DFT results

CuPd3O4 in Cmmm, #65 | Boltzmann equation in r2SCAN+rVV10 | relative coherence contribution to the lattice thermal conductivity at 300 K (BTE, r2SCAN): 0.21 % | average phonon linewidth-to-frequency ratio at 300 K from the Boltzmann transport equation with r2SCAN: 0.43 %
PbSn2GeTe4 in Pm, #6 | Boltzmann equation in r2SCAN+rVV10 | relative coherence contribution to the lattice thermal conductivity at 300 K (BTE, r2SCAN): 7.13 % | κL,max/κL,min at 300 K (r2SCAN, BTE): 3.44 | smallest eigenvalue of the κL tensor at 300 K (r2SCAN-BTE): 0.45 W/(m·K) | average phonon linewidth-to-frequency ratio at 300 K from the Boltzmann transport equation with r2SCAN: 2.40 % | r2SCAN BTE lattice thermal conductivity at 300 K, averaged over x, y and z: 1.01 W/(m·K)
Cu3Mg2SbO6 in R-3c | Boltzmann equation in r2SCAN | relative coherence contribution to the lattice thermal conductivity at 300 K (BTE, r2SCAN): 3.05 % | κph anisotropy (most conductive over least conductive direction) at T = 300 K in r2SCAN: 1.2 | lowest directional κL at 300 K (r2SCAN): 13.46 W/(m·K) | mean fractional phonon linewidth ⟨Γ/ω⟩ at T = 300 K from r²SCAN: 1.1 % | r2SCAN BTE lattice thermal conductivity at 300 K, averaged over x, y and z: 14.27 W/(m·K)
rock-salt ScN in Fm-3m | Boltzmann equation in r2SCAN | relative coherence contribution to the lattice thermal conductivity at 300 K (BTE, r2SCAN): 0.46 % | κL,max/κL,min at 300 K (r2SCAN, BTE): 1.00 | smallest eigenvalue of the κL tensor at 300 K (r2SCAN-BTE): 39.35 W/(m·K) | average phonon linewidth-to-frequency ratio at 300 K from the Boltzmann transport equation with r2SCAN: 1.26 % | r2SCAN BTE lattice thermal conductivity at 300 K, averaged over x, y and z: 39.35 W/(m·K); vs experimental value: thermal conductivity 27.9 W/(m K) (cubic)
ordered Mg0.5Zn0.5Se0.5S0.5 in P3m1, #156 | Boltzmann equation in r2SCAN | relative coherence contribution to the lattice thermal conductivity at 300 K (BTE, r2SCAN): 0.40 % | κph anisotropy (most conductive over least conductive direction) at T = 300 K in r2SCAN: 1.4 | lowest directional κL at 300 K (r2SCAN): 13.61 W/(m·K) | mean fractional phonon linewidth ⟨Γ/ω⟩ at T = 300 K from r²SCAN: 1.0 % | r2SCAN BTE lattice thermal conductivity at 300 K, averaged over x, y and z: 17.14 W/(m·K)
ordered BeSiAs1.5P0.5 in C2, #5 | Boltzmann equation in r2SCAN | relative coherence contribution to the lattice thermal conductivity at 300 K (BTE, r2SCAN): 0.00 % | κL,max/κL,min at 300 K (r2SCAN, BTE): 1.05 | smallest eigenvalue of the κL tensor at 300 K (r2SCAN-BTE): 88.47 W/(m·K) | average phonon linewidth-to-frequency ratio at 300 K from the Boltzmann transport equation with r2SCAN: 0.30 % | r2SCAN BTE lattice thermal conductivity at 300 K, averaged over x, y and z: 90.72 W/(m·K)
AgMg2AlSe4 in I-42m | Boltzmann equation in r2SCAN+rVV10 | relative coherence contribution to the lattice thermal conductivity at 300 K (BTE, r2SCAN): 3.88 % | κL,max/κL,min at 300 K (r2SCAN, BTE): 1.06 | lattice thermal conductivity along the least conductive direction at 300 K (dispersion-corrected r2SCAN): 2.50 W/(m·K) | average phonon linewidth-to-frequency ratio at 300 K from the Boltzmann transport equation with r2SCAN: 2.00 % | r2SCAN BTE lattice thermal conductivity at 300 K, averaged over x, y and z: 2.60 W/(m·K)
LiZr2RhIrCuSn2 in P3m1 | Boltzmann equation in r2SCAN+rVV10 | relative coherence contribution to the lattice thermal conductivity at 300 K (BTE, r2SCAN): 6.47 % | average phonon linewidth-to-frequency ratio at 300 K from the Boltzmann transport equation with r2SCAN: 2.35 %
NaMgH3 in Pnma | Boltzmann equation in r2SCAN | relative coherence contribution to the lattice thermal conductivity at 300 K (BTE, r2SCAN): 8.00 % | κL,max/κL,min at 300 K (r2SCAN, BTE): 1.12 | smallest eigenvalue of the κL tensor at 300 K (r2SCAN-BTE): 5.64 W/(m·K) | average phonon linewidth-to-frequency ratio at 300 K from the Boltzmann transport equation with r2SCAN: 3.70 % | Tr(κL)/3 (r2SCAN, T = 300 K): 6.08 W/(m·K)
ZnO (zinc(II) oxide) in P63mc, #186 | Boltzmann equation in r2SCAN | relative coherence contribution to the lattice thermal conductivity at 300 K (BTE, r2SCAN): 0.84 % | κL,max/κL,min at 300 K (r2SCAN, BTE): 1.01 | lowest directional κL at 300 K (r2SCAN): 37.0 W/(m·K) | average phonon linewidth-to-frequency ratio at 300 K from the Boltzmann transport equation with r2SCAN: 0.74 % | r2SCAN BTE lattice thermal conductivity at 300 K, averaged over x, y and z: 37.30 W/(m·K); vs experimental value: ZnO (wurtzite, P63mc): thermal conductivity 60 W/(m K) (300 K)
hexagonal antiperovskite Ba3BiN | Boltzmann equation in r2SCAN+rVV10 | relative coherence contribution to the lattice thermal conductivity at 300 K (BTE, r2SCAN): 7.85 % | κL,max/κL,min at 300 K (r2SCAN, BTE): 3.12 | smallest eigenvalue of the κL tensor at 300 K (r2SCAN-BTE): 0.89 W/(m·K) | average phonon linewidth-to-frequency ratio at 300 K from the Boltzmann transport equation with r2SCAN: 4.23 % | r2SCAN BTE lattice thermal conductivity at 300 K, averaged over x, y and z: 1.52 W/(m·K)
Pt(SO4)2 in C2/m | Boltzmann equation in r2SCAN+rVV10 | relative coherence contribution to the lattice thermal conductivity at 300 K (BTE, r2SCAN): 3.27 % | κL,max/κL,min at 300 K (r2SCAN, BTE): 20.87 | smallest eigenvalue of the κL tensor at 300 K (r2SCAN-BTE): 0.64 W/(m·K) | average phonon linewidth-to-frequency ratio at 300 K from the Boltzmann transport equation with r2SCAN: 1.84 % | average lattice thermal conductivity at 300 K (r2SCAN+rVV10): 5.1 W/(m·K)
β-indium monoselenide | Boltzmann equation in r2SCAN+rVV10 | relative coherence contribution to the lattice thermal conductivity at 300 K (BTE, r2SCAN): 0.44 % | κL,max/κL,min at 300 K (r2SCAN, BTE): 7.24 | smallest eigenvalue of the κL tensor at 300 K (r2SCAN-BTE): 1.66 W/(m·K) | average phonon linewidth-to-frequency ratio at 300 K from the Boltzmann transport equation with r2SCAN: 0.91 % | r2SCAN BTE lattice thermal conductivity at 300 K, averaged over x, y and z: 8.59 W/(m·K); vs experimental value: InSe (γ, R3m): thermal conductivity 1.74 W/(m K) (along c)
Tl2LuSc5Te10 in Pm | Boltzmann equation in r2SCAN | relative coherence contribution to the lattice thermal conductivity at 300 K (BTE, r2SCAN): 31.01 % | κL,max/κL,min at 300 K (r2SCAN, BTE): 3.06 | smallest eigenvalue of the κL tensor at 300 K (r2SCAN-BTE): 0.23 W/(m·K) | average phonon linewidth-to-frequency ratio at 300 K from the Boltzmann transport equation with r2SCAN: 4.93 % | Tr(κL)/3 (r2SCAN, T = 300 K): 0.41 W/(m·K)
ordered Tl2SiTe2.5Se0.5 in P-1, #2 | Boltzmann equation in r2SCAN+rVV10 | relative coherence contribution to the lattice thermal conductivity at 300 K (BTE, r2SCAN): 42.00 % | κL,max/κL,min at 300 K (r2SCAN, BTE): 1.32 | smallest eigenvalue of the κL tensor at 300 K (r2SCAN-BTE): 0.22 W/(m·K) | average phonon linewidth-to-frequency ratio at 300 K from the Boltzmann transport equation with r2SCAN: 5.80 % | r2SCAN BTE lattice thermal conductivity at 300 K, averaged over x, y and z: 0.26 W/(m·K)
AgAlGeSe4 in I-4, #82 | Boltzmann equation in r2SCAN+rVV10 | relative coherence contribution to the lattice thermal conductivity at 300 K (BTE, r2SCAN): 3.13 % | κL,max/κL,min at 300 K (r2SCAN, BTE): 1.01 | lattice thermal conductivity along the least conductive direction at 300 K (dispersion-corrected r2SCAN): 2.20 W/(m·K) | average phonon linewidth-to-frequency ratio at 300 K from the Boltzmann transport equation with r2SCAN: 1.90 % | r2SCAN BTE lattice thermal conductivity at 300 K, averaged over x, y and z: 2.20 W/(m·K)
AlAsO4 (aluminium arsenate) in Cmcm, #63 | Boltzmann equation in r2SCAN | relative coherence contribution to the lattice thermal conductivity at 300 K (BTE, r2SCAN): 2.00 % | κL,max/κL,min at 300 K (r2SCAN, BTE): 1.62 | smallest eigenvalue of the κL tensor at 300 K (r2SCAN-BTE): 13.56 W/(m·K) | average phonon linewidth-to-frequency ratio at 300 K from the Boltzmann transport equation with r2SCAN: 1.20 % | r2SCAN BTE lattice thermal conductivity at 300 K, averaged over x, y and z: 18.21 W/(m·K) | mean phonon thermal conductivity κph at 300 K and 20 nm grain size calculated with the r2SCAN functional: 7.1 W/(m·K)
BeAl2SiN4 in I-42m, #121 | Boltzmann equation in r2SCAN | relative coherence contribution to the lattice thermal conductivity at 300 K (BTE, r2SCAN): 0.29 % | κL,max/κL,min at 300 K (r2SCAN, BTE): 1.16 | smallest eigenvalue of the κL tensor at 300 K (r2SCAN-BTE): 102.01 W/(m·K) | average phonon linewidth-to-frequency ratio at 300 K from the Boltzmann transport equation with r2SCAN: 0.24 % | r2SCAN BTE lattice thermal conductivity at 300 K, averaged over x, y and z: 107.50 W/(m·K) | mean phonon thermal conductivity κph at 300 K and 20 nm grain size calculated with the r2SCAN functional: 20.3 W/(m·K)
InGa2N3 in Cc, #9 | Boltzmann equation in r2SCAN+rVV10 | relative coherence contribution to the lattice thermal conductivity at 300 K (BTE, r2SCAN): 0.19 % | κL,max/κL,min at 300 K (r2SCAN, BTE): 1.20 | smallest eigenvalue of the κL tensor at 300 K (r2SCAN-BTE): 60.95 W/(m·K) | average phonon linewidth-to-frequency ratio at 300 K from the Boltzmann transport equation with r2SCAN: 0.23 % | average lattice thermal conductivity at 300 K (r2SCAN+rVV10): 66.0 W/(m·K)
ordered Mg0.5Zn0.5Te0.5Se0.5 in R3m, #160 | Boltzmann equation in r2SCAN+rVV10 | relative coherence contribution to the lattice thermal conductivity at 300 K (BTE, r2SCAN): 0.50 % | κL,max/κL,min at 300 K (r2SCAN, BTE): 1.37 | lattice thermal conductivity along the least conductive direction at 300 K (dispersion-corrected r2SCAN): 11 W/(m·K) | average phonon linewidth-to-frequency ratio at 300 K from the Boltzmann transport equation with r2SCAN: 0.87 % | r2SCAN BTE lattice thermal conductivity at 300 K, averaged over x, y and z: 13.69 W/(m·K)
YPS in Pnma, #62 | Boltzmann equation in r2SCAN | relative coherence contribution to the lattice thermal conductivity at 300 K (BTE, r2SCAN): 3.43 % | κL,max/κL,min at 300 K (r2SCAN, BTE): 2.40 | smallest eigenvalue of the κL tensor at 300 K (r2SCAN-BTE): 3.63 W/(m·K) | average phonon linewidth-to-frequency ratio at 300 K from the Boltzmann transport equation with r2SCAN: 0.93 % | r2SCAN BTE lattice thermal conductivity at 300 K, averaged over x, y and z: 6.47 W/(m·K)
4H-AlN in P63mc | Boltzmann equation in r2SCAN | relative coherence contribution to the lattice thermal conductivity at 300 K (BTE, r2SCAN): 0.00 % | κL,max/κL,min at 300 K (r2SCAN, BTE): 1.28 | smallest eigenvalue of the κL tensor at 300 K (r2SCAN-BTE): 203.41 W/(m·K) | average phonon linewidth-to-frequency ratio at 300 K from the Boltzmann transport equation with r2SCAN: 0.20 % | r2SCAN BTE lattice thermal conductivity at 300 K, averaged over x, y and z: 240.91 W/(m·K) | mean phonon thermal conductivity κph at 300 K and 20 nm grain size calculated with the r2SCAN functional: 31.4 W/(m·K); vs experimental value: AlN (hexagonal, P63mc): thermal conductivity 285 W/(m K)
Cu3TaTe4 in Fmm2 | Boltzmann equation in r2SCAN | relative coherence contribution to the lattice thermal conductivity at 300 K (BTE, r2SCAN): 2.41 % | κL,max/κL,min at 300 K (r2SCAN, BTE): 1.69 | smallest eigenvalue of the κL tensor at 300 K (r2SCAN-BTE): 1.62 W/(m·K) | average phonon linewidth-to-frequency ratio at 300 K from the Boltzmann transport equation with r2SCAN: 2.55 % | r2SCAN BTE lattice thermal conductivity at 300 K, averaged over x, y and z: 2.33 W/(m·K)
Mg3Zn3Mn2Mo7ON14 in P3m1, #156 | Boltzmann equation in r2SCAN | relative coherence contribution to the lattice thermal conductivity at 300 K (BTE, r2SCAN): 1.88 % | average phonon linewidth-to-frequency ratio at 300 K from the Boltzmann transport equation with r2SCAN: 0.95 %
skippenite (Bi2TeSe2) in R-3m | Boltzmann equation in r2SCAN+rVV10 | relative coherence contribution to the lattice thermal conductivity at 300 K (BTE, r2SCAN): 7.02 % | κL,max/κL,min at 300 K (r2SCAN, BTE): 2.75 | smallest eigenvalue of the κL tensor at 300 K (r2SCAN-BTE): 0.79 W/(m·K) | average phonon linewidth-to-frequency ratio at 300 K from the Boltzmann transport equation with r2SCAN: 3.41 % | r2SCAN BTE lattice thermal conductivity at 300 K, averaged over x, y and z: 1.71 W/(m·K); vs experimental value: thermal conductivity 1.45 W/(m K) (total, n-type)
ordered Hg0.5Zn0.5Te in P-4m2, #115 | Boltzmann equation in r2SCAN | relative coherence contribution to the lattice thermal conductivity at 300 K (BTE, r2SCAN): 3.80 % | κL,max/κL,min at 300 K (r2SCAN, BTE): 1.54 | smallest eigenvalue of the κL tensor at 300 K (r2SCAN-BTE): 1.20 W/(m·K) | average phonon linewidth-to-frequency ratio at 300 K from the Boltzmann transport equation with r2SCAN: 3.67 % | r2SCAN BTE lattice thermal conductivity at 300 K, averaged over x, y and z: 1.63 W/(m·K)
KNbMo2Si6N12 in P63/mcm, #193 | Boltzmann equation in r2SCAN | relative coherence contribution to the lattice thermal conductivity at 300 K (BTE, r2SCAN): 2.08 % | κph anisotropy (most conductive over least conductive direction) at T = 300 K in r2SCAN: 83.6 | lowest directional κL at 300 K (r2SCAN): 0.95 W/(m·K) | mean fractional phonon linewidth ⟨Γ/ω⟩ at T = 300 K from r²SCAN: 0.3 % | r2SCAN BTE lattice thermal conductivity at 300 K, averaged over x, y and z: 53.16 W/(m·K)
In7Ir9S24 in C2/m, #12 | Boltzmann equation in r2SCAN+rVV10 | relative coherence contribution to the lattice thermal conductivity at 300 K (BTE, r2SCAN): 2.00 % | κL,max/κL,min at 300 K (r2SCAN, BTE): 1.28 | smallest eigenvalue of the κL tensor at 300 K (r2SCAN-BTE): 8.11 W/(m·K) | average phonon linewidth-to-frequency ratio at 300 K from the Boltzmann transport equation with r2SCAN: 0.60 % | average lattice thermal conductivity at 300 K (r2SCAN+rVV10): 9.4 W/(m·K)
Cs2PbGe in P-42c, #112 | Boltzmann equation in r2SCAN | relative coherence contribution to the lattice thermal conductivity at 300 K (BTE, r2SCAN): 48.97 % | κL,max/κL,min at 300 K (r2SCAN, BTE): 1.11 | smallest eigenvalue of the κL tensor at 300 K (r2SCAN-BTE): 0.18 W/(m·K) | average phonon linewidth-to-frequency ratio at 300 K from the Boltzmann transport equation with r2SCAN: 6.41 % | Tr(κL)/3 (r2SCAN, T = 300 K): 0.19 W/(m·K)
CrRh3O6 in Pc, #7 | Boltzmann equation in r2SCAN | relative coherence contribution to the lattice thermal conductivity at 300 K (BTE, r2SCAN): 0.00 % | average phonon linewidth-to-frequency ratio at 300 K from the Boltzmann transport equation with r2SCAN: 0.40 %
Cs2LiBiO3 in Pnma, #62 | Boltzmann equation in r2SCAN | relative coherence contribution to the lattice thermal conductivity at 300 K (BTE, r2SCAN): 29.00 % | κL,max/κL,min at 300 K (r2SCAN, BTE): 3.31 | smallest eigenvalue of the κL tensor at 300 K (r2SCAN-BTE): 0.33 W/(m·K) | average phonon linewidth-to-frequency ratio at 300 K from the Boltzmann transport equation with r2SCAN: 7.50 % | Tr(κL)/3 (r2SCAN, T = 300 K): 0.65 W/(m·K)
GeAsSe in Pnna | Boltzmann equation in r2SCAN+rVV10 | relative coherence contribution to the lattice thermal conductivity at 300 K (BTE, r2SCAN): 3.00 % | κL,max/κL,min at 300 K (r2SCAN, BTE): 6.61 | smallest eigenvalue of the κL tensor at 300 K (r2SCAN-BTE): 0.79 W/(m·K) | average phonon linewidth-to-frequency ratio at 300 K from the Boltzmann transport equation with r2SCAN: 0.80 % | r2SCAN BTE lattice thermal conductivity at 300 K, averaged over x, y and z: 3.60 W/(m·K)